{"compound": "GaP", "system": "Mg replacing Ga adjacent to O replacing P, most stable geometry for each charge state", "method": "HSE06", "remark": "not checked against measurements", "ΔE^f (q = 0, hydrostatic, ΔV/V0 = -1.5%) [meV]": -115, "ΔE^f (q = 0, hydrostatic, ΔV/V0 = +1.5%) [meV]": 107, "strain-induced change in formation energy of the defect in charge state 0, most favourable orientation, (001) biaxial strain of -2% [meV]": -199, "strain-induced change in formation energy of the defect in charge state 0, most favourable orientation, (001) biaxial strain of +2% [meV]": 141, "change in defect formation energy at -1% strain under uniaxial stress along [110] for charge state 0, most favorable orientation [meV]": -52, "change in defect formation energy at +1% strain under uniaxial stress along [110] for charge state 0, most favorable orientation [meV]": 32}
{"compound": "bond-breaking step CH2OH* → CH2* + OH* on the Mo/Si-terminated (110) slab of tetragonal MoSi2", "method": "RPBE//rev-vdW-DF2", "remark": "not checked against measurements", "ΔEr (each adsorbed species calculated separately) [eV]": -1.11}
{"compound": "glassy In2O3", "system": "O atom (bonded to 4 In; 3.04 Å from the defect) (the lower in coupling of 2 such) at an O vacancy holding one H (charge +1; as H on metal; the missing O was bonded to 4 In; nearest metals In at 2.0 Å, In at 2.4 Å, In at 2.5 Å, In at 2.6 Å and In at 3.4 Å)", "method": "LAK on r²SCAN geometries", "remark": "such values missed their lab check; a learned potential made the glass", "¹⁷O QCC (C_Q) [MHz]": 1.04}
{"compound": "Cl-terminated Si(100)-(2×1) (one Cl per dimer atom)", "system": "etch step Cl2(g) → Cl (held as an anion, near the surface but with no covalent bond to it) + Cl (on the site's own Si and its neighbour Si), with the surface's Si-Si (the named bond) parted (the first reaction of Cl2 near the Si-Si dimer bond of (*Si)2(*SiCl)SiCl; biaxially strained by -2%), computational cell spanning 1.14 nm² in the surface plane", "method": "r²SCAN+rVV10", "difference in outward supercell dipole between the transition state and the starting surface (TS minus surface) [e Å]": -0.10, "Hirshfeld charge on the reacting Si atom at the transition state [e]": 0.11, "out-of-plane dipole change per cell with the reaction products still adsorbed (relative to the surface before reaction, positive outwards) [e Å]": -0.76}
{"compound": "Si2H6(ads) → SiH3SiH2(ads) + H(ads) on NbSi2(10-12) (Si termination, Br precoverage 6.5 nm⁻²)", "system": "1.53 nm² of surface per periodic cell", "method": "rev-vdW-DF2", "remark": "this method missed its lab check on clean surfaces' barriers; the surface itself rearranges; the layer rearranges into a higher form than its reference, and a lower one may exist; an adsorbed state may be short-lived; the saddle has no imaginary mode on a rigid slab; DFT didn't follow the whole path", "reverse barrier referenced to the products adsorbed separately [eV]": 1.03}
{"compound": "europium-doped HfO2 in the polar Pca2_1 phase, Eu on 6.25% of cation sites with compensating V_O on 1.56% of O sites", "system": "at zero stress, one Hf30Eu2O63 SQS realization, spatially uniform switching, roles of polar and spacer layers exchanged", "method": "PBEsol", "remark": "the same calculation in r2SCAN+rVV10 missed its lab check; another path to the same state is lower; real films switch at far lower fields", "forward-switching intrinsic Ec, from the steepest gradient of the energy–polarization path [MV/cm]": 15.8, "intrinsic Ec from the steepest slope of the path (backward) [MV/cm]": 12.9}
{"compound": "oxygen vacancy with 2 incorporated fluorine atoms near the interface of amorphous HfO2 on amorphous SiO2", "system": "a-HfO2 side of interface 1, d = 2.0 Å", "method": "r2SCAN", "remark": "one site in one model; a metastable level in HSE06; the glass itself may hold the carrier; involves a charge at which the stack's own anions bond to each other; the same calculation in HSE06 missed its lab check", "thermodynamic transition level ε(+2/+1) relative to the valence band maximum of amorphous HfO2 [eV]": 0.49}
{"compound": "β-Ga2O3:Bi (C2/m, [Bi] = 6.3×10²⁰ cm⁻³, on 1.67% of Ga sites)", "system": "uncharged dopants in a regular array, each next to 6 oxygen atoms, r2SCAN lattice as before doping, SOC ignored", "method": "r2SCAN", "remark": "not checked against measurements; other states lie between the host-like edges", "computed doping-induced band gap change between the host-like band edges [eV]": 0.183}
{"compound": "reaction Ru(PhEt)(chd)* → Ru(PhEt)* + chd* on Ru(0001) precovered with 3.8 NH per nm²", "system": "1.59 nm² cell, PhEt: ethylbenzene, chd: 1,3-cyclohexadiene", "method": "RPBE//rev-vdW-DF2", "remark": "the path may rise further; only an estimate, as no saddle converged; the reactant is unbound in this method, so this means little", "activation energy from the adsorbed reactant [eV]": 1.62}
{"compound": "hydroxylated hexagonal La2O3(0001), with 10.0 OH per nm²", "system": "reaction O-Zr(NEtMe)3* + H2O → O-Zr(NEtMe)2(OH)* + HNEtMe (co-reactant's ligand exchange; following O-H* + Zr(NEtMe)4 → O-Zr(NEtMe)3* + HNEtMe; the grafted Zr is bonded to one O and one OH of the surface), 1.20 nm² cell", "method": "r²SCAN+rVV10", "ZPE correction to the adsorption energy of the unreacted adsorbed state [eV]": 0.11, "ZPE(separated products) − ZPE(separated reactants) [eV]": 0.12}
{"compound": "Y2O3 bulk", "space_group": "Ia-3", "system": "etch reaction 1/2 Y2O3(s) + 3 Hacnac(g) → Y(acnac)3(g) + 1.5 H2O(g) (acnac = 4-iminopent-2-en-2-olate)", "method": "ωB97M-V//r²SCAN+rVV10", "remark": "only r2SCAN+rVV10 has a lab check's verdict", "net reaction energy per atom removed [eV]": 0.72}
{"compound": "bare GaAs(110)", "system": "reaction AlMe3 → AlMe2* + Me* (dissociative adsorption), 1.35 nm² cell", "method": "r²SCAN+rVV10", "QTAIM (Bader) charge of the reacting Ga atom at the transition state [e]": 0.89, "QTAIM (Bader) charge of the reacting As atom at the transition state [e]": -1.18, "QTAIM (Bader) charge of the reacting Al atom at the transition state [e]": 2.30, "QTAIM (Bader) charge of the reacting C atom at the transition state [e]": -0.51}
{"compound": "BAs (space group F-43m) doped with C to 1.1×10²¹ cm⁻³ (3.12% substitution of B)", "system": "periodic dopants in charge state q = 0, undoped lattice parameters from r2SCAN, w/o SOC", "method": "LAK on r²SCAN geometries", "remark": "not checked against measurements", "Fermi energy measured from the bottom of the conduction band in the dopant-free host with as many added electrons and a uniform neutralizing background [eV]": 0.292}
{"compound": "clean silver (111) surface", "system": "ordered monolayer of the alcohol C12H26O (R-OH → RO* + ½ H2, R = dodecyl), Γ = 4.63 molecules nm⁻², 1/cell", "method": "optB88-vdW on rev-vdW-DF2 geometries", "remark": "not checked against measurements", "grafting energy per molecule from the vapour onto the ungrafted surface (favourable when negative) [eV]": -1.19}
{"compound": "α-Al2O3", "system": "F replacing O adjacent to Ga replacing Al, charge 0, spin 1/2, about C1 symmetry, nucleus: O with 3 Al at 1.82 to 1.92 Å and 1 Ga at 1.94 Å, 1.94 Å from the atom with the most spin", "method": "PBEsol on HSE06 geometries", "remark": "this charge is never the stable one", "isotropic ¹⁷O HFCC [MHz]": -114, "axial component of the ¹⁷O hyperfine tensor, (A∥ − A_iso)/2 [MHz]": -14.2, "eQV_zz/h at the ¹⁷O nucleus [MHz]": 1.98, "Voronoi atomic spin population ρ [electrons]": 0.095}
{"compound": "HfZrO4", "space_group": "#7", "system": "Sb replacing Hf, spin magnetic moments of 1 and 0 μB in charge states -2 and -3, respectively, metastable in charge state -3", "method": "DD-r²SCAN", "remark": "one charge is never the lowest (negative U); the same atoms are lower as another defect; the host also self-traps holes; such values missed their lab check", "photoluminescence linewidth at 0 K for recombination of a valence-band hole with the defect in charge state -3 [eV]": 0.44}
{"compound": "amorphous ternary oxide containing indium and zinc in a mole ratio of 1 to 2", "system": "Zn atom (bonded to 4 O at 1.92 to 2.00 Å) (the higher in coupling of 2 such), quenched sample no. 3, free of defects", "method": "HSE06 on r²SCAN geometries", "remark": "such values missed their lab check; a learned potential made the glass", "⁶⁷Zn NMR quadrupolar coupling parameter C_Q [MHz]": 13.6}
{"compound": "amorphous SiO2 with 1.4 × 10¹⁴ free OH groups/cm²", "system": "etch step (*O)2Si(OH)2 + H2O(g) → (*O)Si(OH)3 + *OH (H2O breaking the Si-O back bond; once the site has reacted with 1 H2O), scission of the 1.63 Å bond at the Si with starting Si-O bonds of 1.61, 1.62, 1.63 and 1.63 Å, in-plane cell area 1.45 nm²", "method": "transition-state theory on HSE06-D3(BJ)//r²SCAN+rVV10", "remark": "r2SCAN+rVV10 missed its lab check on barriers; a higher saddle may lie on the way; one patch of a glass that a learned potential made; one site of one small amorphous model; the surface is metastable, as it has a lower form", "log10 of the rate of passage through the TS in s⁻¹ per free site from the gas-phase reactant at 1 Torr and 25 °C": -13.0, "log10 of the rate of passage through the TS in s⁻¹ per free site from the gas-phase reactant at 1 Torr and 250 °C": -6.8, "log10 of the rate of passage through the TS in s⁻¹ per free site from the gas-phase reactant at 1 Torr and 600 °C": -3.4, "log10 k (k in s⁻¹, reaction from the adsorbed state, 25 °C)": -11.1, "log10 k (k in s⁻¹, reaction from the adsorbed state, 250 °C)": -1.2, "log10 k (k in s⁻¹, reaction from the adsorbed state, 600 °C)": 4.1}
{"compound": "the (60-61) twin boundary in WC-type TaN", "method": "PBEsol + Landauer transport", "remark": "the same calculation in r2SCAN missed its lab check on pure metals' clean boundaries; a lower structure may exist; sensitive to the cell, as the crystal has few channels", "AR [fΩ m²]": 214, "mean electron reflectivity [%]": 90.6, "Landauer conductance per unit area [×10¹⁵ S/m²]": 0.004227}
{"compound": "TiSi2O6 with an amorphous structure", "system": "reaction Ti-O + NH3 → Ti-NH2 + H-O of one molecule with one Ti-O bond, one site selected for low TS energy, d(Ti–O) = 1.82 Å, ∠Ti–O–Si = 140°, attacked Ti with 6 O neighbors, leaving O with 1 Si and 1 Ti", "method": "r²SCAN+rVV10", "remark": "not checked against measurements; a learned potential made the glass; other bonds change too; the search is unsure in glasses with a metal", "initial-state energy (molecule next to the bond) referenced to the free gas and the bare glass [eV]": -1.02}
{"compound": "the reaction Si3H8* → SiH3SiH2* + SiH3* on Si-terminated CoSi2(111) precovered with 2.7 Me-amd per nm²", "system": "1.49 nm² cell, Me-amd: N,N'-dimethylacetamidinate", "method": "r²SCAN+rVV10//rev-vdW-DF2", "remark": "the same calculation in rev-vdW-DF2 missed its lab check on clean surfaces' barriers; the layer has a lower arrangement that the search missed; the barrier may be too high, as the path starts above the reactants' lowest state; the layer rearranges into a higher form than its reference, and a lower one may exist", "activation energy from the adsorbed reactant [eV]": 1.17, "transition-state level on the energy profile, with the gas-phase reactant as zero [eV]": 0.66}
{"compound": "reaction AlH3(N(CH3)3)* → AlH2(N(CH3)3)* + H* on Al/Ni-terminated NiAl(110) precovered with 3.2 PF3 per nm²", "system": "0.94 nm² of surface per periodic cell", "method": "harmonic transition-state theory on r²SCAN+rVV10//rev-vdW-DF2", "remark": "the same calculation in rev-vdW-DF2 missed its lab check on clean surfaces' barriers; may be too fast, as any rise to the separated fragments isn't counted", "log10 kf(200 °C) in s⁻¹": 13.0, "log10 kf(300 °C) in s⁻¹": 13.0, "log10 kf(400 °C) in s⁻¹": 13.0, "log10 of the reactive sticking coefficient at 300 °C, neglecting site blocking by the layer": 0.0}
{"compound": "gaseous Cr(CO)4(NMe3)", "system": "name: tetracarbonyl(trimethylamine)chromium", "method": "ωB97M-V//ωB97X-D3(BJ)", "remark": "a ground state's spin is unsure", "cation relaxation energy (E_relaxed − E_neutral geometry) [eV]": -0.61}
{"compound": "amorphous ternary oxide containing gallium and zinc in a mole ratio of 5 to 1", "system": "Ga atom (bonded to 5 O; 3.82 Å from the defect) at interstitial H (charge -1; as a hydroxyl; nearest metals Zn at 2.5 Å, Ga at 2.5 Å, Ga at 2.5 Å, Ga at 2.6 Å and Ga at 2.8 Å)", "method": "r2SCAN", "remark": "such values missed their lab check; a learned potential made the glass; metals trap two of the electrons; includes a lasting rearrangement of the glass", "⁷¹Ga quadrupolar coupling constant C_Q [MHz]": 11.3, "electric-field-gradient (EFG) asymmetry η": 0.26}